At the r2SCAN meta-GGA level, B2O2S2Sr (Pbcn) shows a crystallographic density Dx of 2.67 g/cm³, an energy relative to competing phases of 50 meV atom⁻¹ and a cohesive energy of 5.69 eV/atom. According to r²SCAN+rVV10, CoTe3 (P-31m) has a crystallographic density Dx of 7.33 g/cm³, an energy relative to competing phases of 56 meV atom⁻¹, a cohesive energy of 3.21 eV/atom and a D(EF) of 0.40 per eV per atom. According to r2SCAN meta-GGA, PdAlO2 (R-3m) has a crystallographic density Dx of 6.63 g/cm³, an energy relative to competing phases of -11 meV atom⁻¹, a cohesive energy of 5.57 eV/atom and a D(EF) of 0.11 per eV per atom. At the DFT-LDA level, N7Sc5Ti4 (C2/m) shows a crystallographic density Dx of 4.67 g/cm³, an energy relative to competing phases of 10 meV atom⁻¹ and a D(EF) of 0.37 per eV per atom. According to r2SCAN meta-GGA, Ruddlesden–Popper Ir2O7Sr3 (C2/c) has a crystallographic density Dx of 7.94 g/cm³, an energy relative to competing phases of 31 meV atom⁻¹ and a cohesive energy of 5.32 eV/atom. At the r2SCAN meta-GGA level, AuPS (Pnma) shows a crystallographic density Dx of 6.66 g/cm³, an energy relative to competing phases of -8 meV atom⁻¹ and a cohesive energy of 3.45 eV/atom. At the r2SCAN meta-GGA level, Co2MgS4 (Fd-3m) shows a crystallographic density Dx of 3.87 g/cm³, an energy relative to competing phases of 70 meV atom⁻¹ and a cohesive energy of 4.04 eV/atom. At the r²SCAN+rVV10 level, Co9S8 (Fm-3m) shows a crystallographic density Dx of 5.76 g/cm³, a cohesive energy of 4.54 eV/atom and a D(EF) of 0.313 per eV per atom. When Co9S8 (Fm-3m) is measured, the density is 5.34 g/cm³ (pentlandite, X-ray cell) and the cohesive energy is 4.23 eV per atom. At the r²SCAN+rVV10 level, Cs2Li4SrGe16Si8P24 (P4/m) shows a crystallographic density Dx of 3.34 g/cm³, an energy relative to competing phases of 35 meV atom⁻¹ and a cohesive energy of 3.88 eV/atom. According to r2SCAN meta-GGA, Cr2Ni5O8 (P-3) has a crystallographic density Dx of 6.26 g/cm³, an energy relative to competing phases of 28 meV atom⁻¹ and a cohesive energy of 5.09 eV/atom. At the r2SCAN meta-GGA level, Ga3Ni2 (P-3m1) shows a crystallographic density Dx of 7.98 g/cm³, an energy relative to competing phases of -36 meV atom⁻¹, a cohesive energy of 3.99 eV/atom and a D(EF) of 0.26 per eV per atom. At the r2SCAN meta-GGA level, Cr5FeMn2N8 (P4/mmm) shows a crystallographic density Dx of 6.20 g/cm³, an energy relative to competing phases of 43 meV atom⁻¹, a cohesive energy of 4.84 eV/atom and a D(EF) of 0.17 per eV per atom. According to r2SCAN meta-GGA, C2NZr8 (C2/m) has a crystallographic density Dx of 6.35 g/cm³, an energy relative to competing phases of 102 meV atom⁻¹, a cohesive energy of 6.64 eV/atom and a D(EF) of 0.62 per eV per atom. At the r2SCAN meta-GGA level, As6Fe12Na (P-31m) shows a crystallographic density Dx of 6.64 g/cm³, an energy relative to competing phases of 31 meV atom⁻¹, a cohesive energy of 4.01 eV/atom and a D(EF) of 0.47 per eV per atom. According to DFT (PBEsol), Al12W (Im-3) has a crystallographic density Dx of 3.94 g/cm³, an energy relative to competing phases of 3 meV atom⁻¹ and a D(EF) of 0.28 per eV per atom. Experiment gives Al12W (Im-3) a density of 3.88 g/cm³ (cubic). At the r2SCAN meta-GGA level, Pd8Zr33N30 (P-1) shows a crystallographic density Dx of 7.80 g/cm³, an energy relative to competing phases of 64 meV atom⁻¹, a cohesive energy of 6.85 eV/atom and a D(EF) of 0.22 per eV per atom. At the r2SCAN meta-GGA level, La2NNi (Cmcm) shows a crystallographic density Dx of 7.11 g/cm³, an energy relative to competing phases of 6 meV atom⁻¹, a cohesive energy of 5.21 eV/atom and a D(EF) of 0.50 per eV per atom. At the r2SCAN meta-GGA level, Fe2GeMn3Si2 (Cmcm) shows a crystallographic density Dx of 6.67 g/cm³, an energy relative to competing phases of 17 meV atom⁻¹, a cohesive energy of 4.31 eV/atom and a D(EF) of 0.47 per eV per atom. At the r2SCAN meta-GGA level, Ba13O39W10 (R-3m) shows a crystallographic density Dx of 8.05 g/cm³, an energy relative to competing phases of 58 meV atom⁻¹, a cohesive energy of 6.30 eV/atom and a D(EF) of 0.16 per eV per atom. At the r2SCAN meta-GGA level, ClF3W (Immm) shows a crystallographic density Dx of 5.25 g/cm³, an energy relative to competing phases of 148 meV atom⁻¹ and a cohesive energy of 4.51 eV/atom. According to r²SCAN+rVV10, Br2Pb (P-3m1) has a crystallographic density Dx of 5.78 g/cm³, an energy relative to competing phases of 42 meV atom⁻¹ and a cohesive energy of 3.04 eV/atom. Experimentally, Br2Pb (Pnma) has a density of 6.67 g/cm³ (given as specific gravity) and a cohesive energy of 2.42 eV per atom (heats of formation). At the r2SCAN meta-GGA level, O2Ti (Pm-3m) shows a crystallographic density Dx of 3.26 g/cm³, an energy relative to competing phases of 80 meV atom⁻¹ and a cohesive energy of 6.70 eV/atom. Experimentally, O2Ti (phase not stated) has a cohesive energy of 1913 kJ/mol (atomisation enthalpy at 298 K). Experimentally, O2Ti (rutile, P42/mnm) has a density of 4.25 g/cm³ (synthetic). At the r²SCAN+rVV10 level, Au4BaK2 (R-3m) shows a crystallographic density Dx of 6.84 g/cm³, an energy relative to competing phases of 36 meV atom⁻¹, a cohesive energy of 3.21 eV/atom and a D(EF) of 0.33 per eV per atom. At the r2SCAN meta-GGA level, Nb12O32Rb5 (P2/m) shows a crystallographic density Dx of 4.44 g/cm³, an energy relative to competing phases of 4 meV atom⁻¹, a cohesive energy of 6.33 eV/atom and a D(EF) of 0.11 per eV per atom.